First-principles data

Q: What does HSE06 + SOC give for the Al0.125Ga0.875As0.625P0.375/GaAs0.875P0.125 heterojunction on a (001) GaAs substrate?
A: The conduction band step from Al0.125Ga0.875As0.625P0.375 to GaAs0.875P0.125 is -0.188 eV, the valence band step from GaAs0.875P0.125 to Al0.125Ga0.875As0.625P0.375 is -0.146 eV, the calculated band gap of Al0.125Ga0.875As0.625P0.375 is 1.73 eV and the calculated band gap of GaAs0.875P0.125 is 1.40 eV.

Q: What does HSE06 + SOC give for the Al0.1875Ga0.8125As/In0.125Al0.125Ga0.75As0.8125Sb0.1875 heterojunction on a (001) GaAs substrate?
A: The conduction band step from Al0.1875Ga0.8125As to In0.125Al0.125Ga0.75As0.8125Sb0.1875 is -0.0822 eV, the valence band step from In0.125Al0.125Ga0.75As0.8125Sb0.1875 to Al0.1875Ga0.8125As is -0.381 eV, the calculated band gap of Al0.1875Ga0.8125As is 1.53 eV and the calculated band gap of In0.125Al0.125Ga0.75As0.8125Sb0.1875 is 1.07 eV.

Task: estimate the HSE06 + SOC result for Si0.5625Ge0.4375/Si0.4375Ge0.5625 on Si(001).
Answer: conduction band step from Si0.5625Ge0.4375 to Si0.4375Ge0.5625 0.0486 eV, valence band step from Si0.4375Ge0.5625 to Si0.5625Ge0.4375 -0.132 eV, calculated band gap of Si0.5625Ge0.4375 0.816 eV and calculated band gap of Si0.4375Ge0.5625 0.733 eV

Q: What does HSE06 + SOC give for the Si0.53125Ge0.46875/Si0.09375Ge0.90625 heterojunction on a (001) Si0.25Ge0.75 substrate?
A: The conduction band step from Si0.53125Ge0.46875 to Si0.09375Ge0.90625 is 0.335 eV, the valence band step from Si0.09375Ge0.90625 to Si0.53125Ge0.46875 is -0.336 eV, the calculated band gap of Si0.53125Ge0.46875 is 0.807 eV and the calculated band gap of Si0.09375Ge0.90625 is 0.806 eV.

Q: What does HSE06 + SOC give for the In0.9375Al0.0625As0.6875Sb0.3125/In0.0625Al0.25Ga0.6875As0.1875Sb0.8125 heterojunction on a (001) GaSb substrate?
A: The conduction band step from In0.9375Al0.0625As0.6875Sb0.3125 to In0.0625Al0.25Ga0.6875As0.1875Sb0.8125 is 0.726 eV, the valence band step from In0.0625Al0.25Ga0.6875As0.1875Sb0.8125 to In0.9375Al0.0625As0.6875Sb0.3125 is -0.117 eV, the calculated band gap of In0.9375Al0.0625As0.6875Sb0.3125 is 0.119 eV and the calculated band gap of In0.0625Al0.25Ga0.6875As0.1875Sb0.8125 is 0.728 eV.

Q: What does HSE06 + SOC give for the AlP/AlAs0.625P0.375 heterojunction on a (110) AlP substrate?
A: The conduction band step from AlP to AlAs0.625P0.375 is 0.00238 eV, the valence band step from AlAs0.625P0.375 to AlP is -0.539 eV, the calculated band gap of AlP is 2.25 eV and the calculated band gap of AlAs0.625P0.375 is 1.71 eV.

Q: What does HSE06 + SOC give for the InP/Hg0.25Cd0.75S0.4375Se0.5625 heterojunction on a (110) InP substrate (remark: this method failed a lab check: barrier for electrons)?
A: The conduction band step from InP to Hg0.25Cd0.75S0.4375Se0.5625 is -0.533 eV.

Task: estimate the a dielectric-dependent hybrid + SOC result for the β-Al0.25In0.25Ga1.5O3/β-Al0.5Ga1.5O3 heterojunction on a (−201) β-Al0.25In0.25Ga1.5O3 substrate.
Answer: conduction band step from β-Al0.25In0.25Ga1.5O3 to β-Al0.5Ga1.5O3 0.217 eV, calculated band gap of β-Al0.25In0.25Ga1.5O3 4.95 eV and calculated band gap of β-Al0.5Ga1.5O3 5.22 eV

Task: estimate the HSE06 + SOC result for the InAs0.5P0.5/In0.75Al0.25As heterojunction on a (001) InP substrate.
Answer: conduction band step from InAs0.5P0.5 to In0.75Al0.25As 0.113 eV, valence band step from In0.75Al0.25As to InAs0.5P0.5 -0.0694 eV, calculated band gap of InAs0.5P0.5 0.834 eV and calculated band gap of In0.75Al0.25As 0.878 eV

Q: What does HSE06 + SOC give for the Si0.5625Ge0.34375Sn0.09375/Si0.5625Ge0.4375 heterojunction on a (001) Si0.5625Ge0.4375 substrate?
A: The conduction band step from Si0.5625Ge0.34375Sn0.09375 to Si0.5625Ge0.4375 is 0.00924 eV, the valence band step from Si0.5625Ge0.4375 to Si0.5625Ge0.34375Sn0.09375 is 0.208 eV, the calculated band gap of Si0.5625Ge0.34375Sn0.09375 is 0.764 eV and the calculated band gap of Si0.5625Ge0.4375 is 0.981 eV.

Task: estimate the HSE06 + SOC result for the GaAs0.3125Sb0.6875/In0.875Ga0.125As heterojunction on a (001) InP substrate.
Answer: conduction band step from GaAs0.3125Sb0.6875 to In0.875Ga0.125As -0.735 eV, valence band step from In0.875Ga0.125As to GaAs0.3125Sb0.6875 0.452 eV, calculated band gap of GaAs0.3125Sb0.6875 0.652 eV and calculated band gap of In0.875Ga0.125As 0.369 eV

Q: What does HSE06 + SOC give for the GaAs0.25P0.75/In0.3125Al0.6875P heterojunction on a (001) AlP0.75Sb0.25 substrate?
A: The conduction band step from GaAs0.25P0.75 to In0.3125Al0.6875P is -0.161 eV, the valence band step from In0.3125Al0.6875P to GaAs0.25P0.75 is 0.587 eV, the calculated band gap of GaAs0.25P0.75 is 1.68 eV and the calculated band gap of In0.3125Al0.6875P is 2.11 eV.

Task: estimate the a dielectric-dependent hybrid + SOC result for the BaTiO3/Ba0.5Ca0.5TiO3 heterojunction on a (001) Ba0.5Ca0.5TiO3 substrate (remark: this method failed a lab check: barrier for electrons).
Answer: conduction band step from BaTiO3 to Ba0.5Ca0.5TiO3 0.0755 eV

Task: estimate the a dielectric-dependent hybrid + SOC result for the AgNbO3/PbHf0.5Ti0.5O3 heterojunction on a (001) PbHf0.75Ge0.25O3 substrate (remark: this method failed a lab check: barrier for electrons).
Answer: conduction band step from AgNbO3 to PbHf0.5Ti0.5O3 1.08 eV

Q: What does HSE06 + SOC give for the Si/Si0.71875Ge0.15625Sn0.125 heterojunction on a (110) Si substrate?
A: The conduction band step from Si to Si0.71875Ge0.15625Sn0.125 is -0.214 eV, the valence band step from Si0.71875Ge0.15625Sn0.125 to Si is -0.645 eV, the calculated band gap of Si is 1.12 eV and the calculated band gap of Si0.71875Ge0.15625Sn0.125 is 0.264 eV.

Q: What does HSE06 + SOC give for the In0.1875Ga0.8125Sb/Al0.25Ga0.75As0.25Sb0.75 heterojunction on a (001) GaSb substrate?
A: The conduction band step from In0.1875Ga0.8125Sb to Al0.25Ga0.75As0.25Sb0.75 is 0.0390 eV, the valence band step from Al0.25Ga0.75As0.25Sb0.75 to In0.1875Ga0.8125Sb is 0.227 eV, the calculated band gap of In0.1875Ga0.8125Sb is 0.425 eV and the calculated band gap of Al0.25Ga0.75As0.25Sb0.75 is 0.691 eV.

Q: What does HSE06 + SOC give for the In0.6875Al0.3125Sb/In0.8125Al0.1875Sb heterojunction on a (001) In0.875Ga0.125Sb substrate?
A: The conduction band step from In0.6875Al0.3125Sb to In0.8125Al0.1875Sb is -0.125 eV, the valence band step from In0.8125Al0.1875Sb to In0.6875Al0.3125Sb is -0.0190 eV, the calculated band gap of In0.6875Al0.3125Sb is 0.539 eV and the calculated band gap of In0.8125Al0.1875Sb is 0.396 eV.

Q: What does HSE06 + SOC give for the In0.1875Al0.125Ga0.6875As0.375P0.625/GaAs0.8125P0.1875 heterojunction on a (001) GaAs substrate?
A: The conduction band step from In0.1875Al0.125Ga0.6875As0.375P0.625 to GaAs0.8125P0.1875 is -0.142 eV, the valence band step from GaAs0.8125P0.1875 to In0.1875Al0.125Ga0.6875As0.375P0.625 is -0.217 eV, the calculated band gap of In0.1875Al0.125Ga0.6875As0.375P0.625 is 1.82 eV and the calculated band gap of GaAs0.8125P0.1875 is 1.46 eV.

Q: What does HSE06 + SOC give for the Zn0.4375Cd0.5625Se/Zn0.4375Cd0.3125Mg0.25Se0.5625Te0.4375 heterojunction on a (001) InP substrate?
A: The conduction band step from Zn0.4375Cd0.5625Se to Zn0.4375Cd0.3125Mg0.25Se0.5625Te0.4375 is 0.559 eV, the valence band step from Zn0.4375Cd0.3125Mg0.25Se0.5625Te0.4375 to Zn0.4375Cd0.5625Se is -0.479 eV, the calculated band gap of Zn0.4375Cd0.5625Se is 1.68 eV and the calculated band gap of Zn0.4375Cd0.3125Mg0.25Se0.5625Te0.4375 is 1.76 eV.

Task: estimate the HSE06 + SOC result for the In0.5Ga0.5P/In0.0625Al0.125Ga0.8125P heterojunction on a (001) GaAs substrate.
Answer: conduction band step from In0.5Ga0.5P to In0.0625Al0.125Ga0.8125P -0.124 eV, valence band step from In0.0625Al0.125Ga0.8125P to In0.5Ga0.5P -0.0983 eV, calculated band gap of In0.5Ga0.5P 1.94 eV and calculated band gap of In0.0625Al0.125Ga0.8125P 1.72 eV

Task: estimate the HSE06 + SOC result for the Ge/Cd0.625Mg0.375S heterojunction on a (110) Ge substrate (remark: this method failed a lab check: barrier for electrons).
Answer: conduction band step from Ge to Cd0.625Mg0.375S -0.165 eV

Task: estimate the HSE06 + SOC result for In0.5625Ga0.4375P/InP on InP(001).
Answer: conduction band step from In0.5625Ga0.4375P to InP -0.159 eV, valence band step from InP to In0.5625Ga0.4375P 0.183 eV, calculated band gap of In0.5625Ga0.4375P 1.36 eV and calculated band gap of InP 1.38 eV

Task: estimate the a dielectric-dependent hybrid + SOC result for Ba0.5Pb0.5SnO3/SrZr0.75Ti0.25O3 on BaTiO3(001) (remark: this method failed a lab check: barrier for electrons).
Answer: conduction band step from Ba0.5Pb0.5SnO3 to SrZr0.75Ti0.25O3 1.16 eV

Q: What does HSE06 + SOC give for the Zn0.375Cd0.625Se/Cd0.0625Mg0.9375S0.4375Se0.5625 heterojunction on a (001) InP substrate?
A: The conduction band step from Zn0.375Cd0.625Se to Cd0.0625Mg0.9375S0.4375Se0.5625 is 0.992 eV, the valence band step from Cd0.0625Mg0.9375S0.4375Se0.5625 to Zn0.375Cd0.625Se is 0.959 eV, the calculated band gap of Zn0.375Cd0.625Se is 1.62 eV and the calculated band gap of Cd0.0625Mg0.9375S0.4375Se0.5625 is 3.57 eV.